DFT results

| compound | symmetry | system | method | remark | result |
|---|---|---|---|---|---|
| MnCo$_2$Al | Fm-3m | Ir$_{\mathrm{Co}}$ center, 1 of 16 replaced | PBEsol+DMFT | - | long-time d-shell moment in the paramagnet (maximum over sites) 3.228 μB; largest unscreened (instantaneous) d-shell local moment 3.452 μB |
| TiNbCo$_4$Al$_2$ | P4/mmm | - | PBEsol+DMFT | - | long-time d-shell moment in the paramagnet (maximum over sites) 0.455 μB; largest unscreened (instantaneous) d-shell local moment 1.704 μB; mass enhancement factor 1.843 |
| ε-FeSi | P213 | Ir substituting for Fe, 1 in 16 | PBEsol+DMFT | - | long-time d-shell moment in the paramagnet (maximum over sites) 0.520 μB; largest unscreened (instantaneous) d-shell local moment 1.706 μB |
| LuFe$_4$B | P6/mmm | neutral V$_{\mathrm{Lu}}$ center (20-fold site), 36-atom supercell | PBEsol+DMFT | - | long-time d-shell moment in the paramagnet (maximum over sites) 1.847 μB; largest unscreened (instantaneous) d-shell local moment 2.404 μB |
| Mo$_3$VS$_3$Se$_5$ | P3m1 | As$_{\mathrm{Se}}$ center (site 4 of 5), 1 of 15 replaced | PBEsol+DMFT | - | long-time d-shell moment in the paramagnet (maximum over sites) 0.543 μB; largest unscreened (instantaneous) d-shell local moment 1.832 μB |
| Ba$_2$CaFeO$_6$ | Fm-3m | neutral V$_{\mathrm{O}}$ center, 30-atom supercell | PBEsol+DMFT | - | long-time d-shell moment in the paramagnet (maximum over sites) 2.820 μB; largest unscreened (instantaneous) d-shell local moment 3.098 μB |
| (1 1 0)-oriented MnRuCoSn surface | F-43m | 6.4 Å thick film | PBEsol+DMFT | - | long-time d-shell moment in the paramagnet (maximum over sites) 3.748 μB; largest unscreened (instantaneous) d-shell local moment 3.870 μB |
| Fe$_3$Co$_4$Al | P4/mmm | Zn$_{\mathrm{Co}}$ center, 1 of 16 replaced | PBEsol+DMFT | - | long-time d-shell moment in the paramagnet (maximum over sites) 2.457 μB; largest unscreened (instantaneous) d-shell local moment 2.705 μB |
| LaRhNP | P4/nmm | - | PBEsol+DMFT | - | long-time d-shell moment in the paramagnet (maximum over sites) 0.067 μB; largest unscreened (instantaneous) d-shell local moment 1.187 μB; mass enhancement factor 1.061 |
| tetragonal Pt$_3$Al | P4/mbm | Ru$_{\mathrm{Al}}$ center, 1 of 8 replaced | PBEsol+DMFT | - | long-time d-shell moment in the paramagnet (maximum over sites) 1.273 μB; largest unscreened (instantaneous) d-shell local moment 1.942 μB |
| ilmenite nickel titanium trioxide | R-3 | Si$_{\mathrm{Ti}}$ center, 1 of 8 replaced | PBEsol+DMFT | not the ground state | long-time d-shell moment in the paramagnet (maximum over sites) 1.853 μB; largest unscreened (instantaneous) d-shell local moment 1.896 μB |
| V3As2 | P4/m | - | PBEsol+DMFT | - | long-time d-shell moment in the paramagnet (maximum over sites) 1.854 μB; largest unscreened (instantaneous) d-shell local moment 2.501 μB |
| (1 1 0)-oriented PdAu$_2$Sn$_2$Sb$_2$ surface | C2/m | 3.9 Å thick film | PBEsol+DMFT | - | long-time d-shell moment in the paramagnet (maximum over sites) 0.007 μB; largest unscreened (instantaneous) d-shell local moment 0.647 μB; mass enhancement factor 1.003 |
| trinickel phosphide | - | film, in (001) orientation,, t ≈ 10 Å, outermost Ni atoms replaced with Pt | PBEsol+DMFT | - | long-time d-shell moment in the paramagnet (maximum over sites) 0.046 μB; largest unscreened (instantaneous) d-shell local moment 0.986 μB; mass enhancement factor 1.238 |
| Fe2Al | - | (0001) film, about 10 Å thick ({111} on the underlying cubic axes), with Mn for the outermost Fe | PBEsol+DMFT | - | long-time d-shell moment in the paramagnet (maximum over sites) 3.617 μB; largest unscreened (instantaneous) d-shell local moment 3.726 μB |
| MoMnGaC | P63mc | B substituting for C, 1 in 8 | PBEsol+DMFT | - | long-time d-shell moment in the paramagnet (maximum over sites) 1.904 μB; largest unscreened (instantaneous) d-shell local moment 2.594 μB |
| RbCrSe$_2$ | R-3m | - | PBEsol+DMFT | - | long-time d-shell moment in the paramagnet (maximum over sites) 3.277 μB; largest unscreened (instantaneous) d-shell local moment 3.467 μB |
| ScRuCo$_2$C | P4/mmm | - | PBEsol+DMFT | - | long-time d-shell moment in the paramagnet (maximum over sites) 0.355 μB; largest unscreened (instantaneous) d-shell local moment 1.486 μB; mass enhancement factor 1.716 |
| Mn$_2$Fe$_2$Co | I4/mmm | - | PBEsol+DMFT | - | long-time d-shell moment in the paramagnet (maximum over sites) 1.917 μB; largest unscreened (instantaneous) d-shell local moment 2.396 μB |
| Cs$_2$PbCrCl$_6$ | I4/m | Sn$_{\mathrm{Pb}}$ center, 1 of 4 replaced | PBEsol+DMFT | - | long-time d-shell moment in the paramagnet (maximum over sites) 3.866 μB; largest unscreened (instantaneous) d-shell local moment 3.927 μB |
| scheelite-type BaMoO4 | I41/a | Ni substituting for Mo, 1 in 4 | PBEsol+DMFT | - | long-time d-shell moment in the paramagnet (maximum over sites) 0.000 μB; largest unscreened (instantaneous) d-shell local moment 1.288 μB |
| CrAl$_3$ | I4/mmm | Mn$_{\mathrm{Cr}}$ center, 1 of 8 replaced | PBEsol+DMFT | - | long-time d-shell moment in the paramagnet (maximum over sites) 1.998 μB; largest unscreened (instantaneous) d-shell local moment 2.562 μB |
| BaSr$_2$Fe$_3$O$_9$ | P-3m1 | - | PBEsol+DMFT | - | long-time d-shell moment in the paramagnet (maximum over sites) 3.759 μB; largest unscreened (instantaneous) d-shell local moment 3.921 μB |
| Mn23C6 | Fm-3m | O substituting for C, 1 in 6 | PBEsol+DMFT | - | long-time d-shell moment in the paramagnet (maximum over sites) 1.067 μB; largest unscreened (instantaneous) d-shell local moment 2.310 μB |